bare tungsten(110), reaction AlEt3 → C6H14Al* + H* (by C-H scission; AlEt3 = triethylaluminium), lateral cell area: 1.13 nm² by rev-vdW-DF2//r²SCAN+rVV10 (remark: not checked against measurements) → energy of the adsorbed products relative to the separated reactants -2.77 eV
H-transfer step from adsorbed CH3CNHCH to the Rh(111) surface, CH3CNHCH* → CH3CNHC* + H* by r²SCAN+rVV10//rev-vdW-DF2 (remark: not checked against measurements; the slab's lower magnetic state isn't used) → Δ_rE for separately adsorbed species 0.10 eV
reaction Ta(N(CH3)2)N* + H* → TaN* + HN(CH3)2* on N-terminated ε-TaN(10-11) by rev-vdW-DF2 (remark: this method puts whole depositions too far uphill) → Δ_rE for separately adsorbed species 1.04 eV
wurtzite CoO(0001) with 5.7 bridging OH per nm² (a model of cobalt's native oxide), reaction HfCp(OMe)3 → Hf(C5H5)(OMe)2* + OMe* (HfCp(OMe)3 = (cyclopentadienyl)trimethoxohafnium), 1.40 nm² cell by rev-vdW-DF2//r²SCAN+rVV10 (remark: not checked against measurements; other bonds change too; this method nearly closes the oxide's gap) → energy change from isolated reactants to adsorbed products, surface annealed -1.79 eV
SiCl2N(C(CH3)(NCH(CH3)2))(CH(CH3)2)* → iPr-amd* + SiCl2* on the Ni/Si-terminated NiSi(111) surface, iPr-amd: N,N'-diisopropylacetamidinate by r²SCAN+rVV10//rev-vdW-DF2 (remark: not checked against measurements) → Δ_rE for separately adsorbed species -0.70 eV
the reaction CH3C(CH)C(CH2)CH3* + O* → CH3C(C)C(CH2)CH3* + OH* on Ru(10-15) by RPBE//rev-vdW-DF2 (remark: not checked against measurements) → Δ_rE for separately adsorbed species -0.38 eV
a-Si3N4 with an areal density of 4.3 per nm² for NH2 and 4.3 per nm² for NH, reaction [CH2O3S]H* + RuO4 → [CH2O3S]ORuO2(OH)* at a full inhibitor layer of methanesulfonic acid (bound by MeSO3H + NH2* → CH3SO3* + NH3; 3.4 per nm²), lateral cell area: 1.16 nm² by HSE06-D3(BJ)//r²SCAN+rVV10 (remark: not checked against measurements; its edge-sharing tetrahedra may be unusually reactive; one patch of a glass that a learned potential made; the slab has a lower form) → energy of the adsorbed products relative to the separated reactants -1.67 eV
stepped Si(001)-(2×1) with nonrebonded SB steps, H-terminated except at the reaction site, reaction Br* + H* → HBr(g) (recombinative desorption) at two neighbouring atoms of a step's edge (Si-Br and Si-H), 4.73 nm² slab cell by rev-vdW-DF2//r²SCAN+rVV10 (remark: not checked against measurements; its electronic state is in doubt) → E_rxn to fully separated products 3.10 eV
m-HfO2(-111), clean surface, etch step SF4(g) → F (on 1 Hf) + SF3 (on 2 Hf and 1 O) (SF4 breaking its S-F bond), lateral cell area of 1.31 nm² by r²SCAN+rVV10 (remark: not checked against measurements) → reaction energy with the separated reactants as the zero of energy -3.08 eV
bare molybdenum(110), reaction Mo(MeCp)(CO)2(NO) → O* + C8H7MoNO2* (Mo(MeCp)(CO)2(NO) = dicarbonyl(methylcyclopentadienyl)(nitrosyl)molybdenum) at a full inhibitor layer of acetic acid (bound by AcOH → C2H3O* + O* + ½ H2; 3.9 per nm²), less one molecule per cell,, lateral cell area: 1.54 nm² by r²SCAN+rVV10 (remark: not checked against measurements) → energy of the adsorbed products relative to the separated reactants -6.22 eV
a-Al2O3 (7.2 OH/nm²), reaction Mo(CO)6 → Mo(CO)5* + CO at a full inhibitor layer of (dimethylamino)trimethylsilane (bound by SiMe3(NMe2) + H* → SiC3H9* + C2H7N; 2.7 per nm²), lateral cell area: 1.11 nm² by rev-vdW-DF2//r²SCAN+rVV10 (remark: not checked against measurements; one patch of a glass that a learned potential made; the slab has a lower form) → energy of the adsorbed products relative to the separated reactants 1.76 eV
the reaction Ti(CH3)Cl3* + AlH2* → Ti(CH3)Cl2* + AlH2Cl* on Al-terminated γ-TiAl(110) by optB88-vdW//rev-vdW-DF2 (remark: this method puts whole depositions too far uphill; a bond is so stretched that an adsorbate may be little more than its pieces) → Δ_rE for separately adsorbed species 0.03 eV
CH3NH_ads → CH3N_ads + H_ads on silicon-terminated tetragonal MoSi2(112) by rev-vdW-DF2 (remark: not checked against measurements) → Δ_rE for separately adsorbed species -0.17 eV
formation of Mo(NH2)Br4* and H* from Mo(NH3)Br4* on the Mo/N-terminated β-Mo2N(001) slab by r²SCAN+rVV10//rev-vdW-DF2 (remark: this method puts whole depositions too far uphill; may include the slab's own magnetism) → Δ_rE for separately adsorbed species -0.21 eV
Ni(CH2CHCH2)2* → Ni(CH2CHCH2)* + CH2CHCH2* step on the Ni-terminated (100) facet of δ-Ni2Si, indexed with b < a < c by rev-vdW-DF2 (remark: this method puts whole depositions too far uphill) → Δ_rE for separately adsorbed species -0.52 eV
the reaction Ni(dmap)* + H* → Ni* + Hdmap* on Al/Ni-terminated NiAl(110), Hdmap: 1-dimethylamino-2-propanol, dmap: 1-dimethylamino-2-propoxide by optB88-vdW//rev-vdW-DF2 (remark: this method puts whole depositions too far uphill) → Δ_rE for separately adsorbed species 1.24 eV
reaction CH3* → CH2* + H* on Al-terminated θ-CuAl2(001) precovered with 8.2 CH3 per nm², simulation cell of 1.46 nm² in the surface plane by RPBE//rev-vdW-DF2 (remark: not checked against measurements; the surface itself rearranges; the layer rearranges into a higher form than its reference, and a lower one may exist) → Δ_rE for separately adsorbed species 0.22 eV
CH2CHC(a) → CHCHC(a) + H(a) on the Al-terminated (110) face of Al3Ti by optB88-vdW//rev-vdW-DF2 (remark: not checked against measurements) → Δ_rE for separately adsorbed species 0.22 eV
the reaction CHCHCH* → C2H2* + CH* on N/Ti-terminated TiN(100) by rev-vdW-DF2 (remark: not checked against measurements) → Δ_rE for separately adsorbed species 1.49 eV
splitting of CHOH* into CH* + OH* on the mixed cobalt/silicon-terminated CoSi2(110) surface by r²SCAN+rVV10//rev-vdW-DF2 (remark: not checked against measurements) → Δ_rE for separately adsorbed species -1.59 eV
phosphosilicate glass (PSG) with P:Si = 1:8 (Si32P4O74 model), reaction P-O + HCl → P-Cl + H-O of one molecule with one P-O bond, averaged over 3 representative bonds by rev-vdW-DF2 on r²SCAN+rVV10 geometries (remark: the same calculation in r2SCAN+rVV10 missed its lab check on reaction energies; the glass is a bond-switching model) → ΔE_rxn (vs. free molecule + empty glass, negative = favourable) 0.71 eV
breakdown of adsorbed Al(CH3CH(CH2)CH3)2F into surface-bound Al(CH3CH(CH2)CH3)F and CH3CH(CH2)CH3 fragments on the aluminum-terminated (110) face of Al3Ta by optB88-vdW//rev-vdW-DF2 (remark: this method puts whole depositions too far uphill) → Δ_rE for separately adsorbed species 0.24 eV
clean Si(001)-(2×1), reaction BH3(g) → BH2* + H* (dissociative adsorption; BH2 goes to the As atom and H to the Si atom) at the two atoms of one dimer (bare Si and bare As), 2.36 nm² slab cell by RPBE//r²SCAN+rVV10 (remark: not checked against measurements; other bonds change too) → reaction energy with the separated reactants as the zero of energy, to the product -1.20 eV
the reaction CHNH* → CNH* + H* on Si-terminated Mo5Si3(110) by rev-vdW-DF2 (remark: not checked against measurements) → Δ_rE for separately adsorbed species 0.39 eV